Calculated properties

## NiAs-type palladium monotelluride
PBEsol+SOC results
phonon energy ħω below which 50% of the resistivity ρ(77 K) arises: 9.0 meV

## Si2BP (space group I-42d), 600 K
r²SCAN results
third- to second-order force ratio F3/F2 in percent at classical thermal displacements: 18
4ph percentage of the scattering rate of heat-carrying modes: 9
off-diagonal contribution to lattice thermal conductivity in percent: 1

## Ga2GeO4 (space group Ama2)
r²SCAN results
wavenumber of the most intense Raman band: 132 cm⁻¹
percent area of the most intense Raman band: 20
Raman scattering efficiency of the most intense mode: 120 ×10⁻⁹ per cm per sr
Raman scattering efficiency dS/dΩ summed over all modes: 580 ×10⁻⁹ per cm per sr
mean ε∞: 3.55

## Sn2TiO4 (space group P42/mbc)
r²SCAN results
first moment of the normalized titanium partial phonon density of states: 284 cm⁻¹
first moment of the normalized tin partial phonon density of states: 129 cm⁻¹
first moment of the normalized oxygen partial phonon density of states: 400 cm⁻¹

## BaCuScTe2Se (space group Cmcm)
r²SCAN+rVV10 results
root-mean-square displacement of selenium atoms along a at 298 K: 0.092 Å
root-mean-square displacement of selenium atoms along b at 298 K: 0.100 Å
r.m.s. amplitude of thermal vibration of Se along the c-axis at T = 298 K: 0.090 Å

## Ga2SiSe (space group I-42d)
r²SCAN results
wavenumber shift per unit pressure of the highest-lying mode: 6.3 cm-1/GPa
mode Grüneisen parameter of the highest-frequency phonon: 0.98
minimum of −∂ln ωi/∂ln V over modes with ωi ≥ 50 cm-1: -0.8
bulk modulus of elasticity: 64 GPa

## GaCu2EuSr2O7 (space group Ima2)
r²SCAN results
one-dimensional r.m.s. amplitude of vibration of strontium atoms at 298 K: 0.087 Å
one-dimensional r.m.s. amplitude of vibration of europium atoms at 298 K: 0.065 Å
one-dimensional r.m.s. amplitude of vibration of copper atoms at 298 K: 0.072 Å
one-dimensional r.m.s. amplitude of vibration of gallium atoms at 298 K: 0.075 Å
one-dimensional r.m.s. amplitude of vibration of oxygen atoms at 298 K: 0.090 Å

## Ba2P7Br (space group P21/m), electrons
HSE06+SOC results
S at carrier concentration 1e+18 cm⁻³ and T = 600 K: -626 μV K⁻¹
S at carrier concentration 1e+19 cm⁻³ and T = 600 K: -428 μV K⁻¹
S at carrier concentration 1e+20 cm⁻³ and T = 600 K: -240 μV K⁻¹
S at carrier concentration 1e+21 cm⁻³ and T = 600 K: -91 μV K⁻¹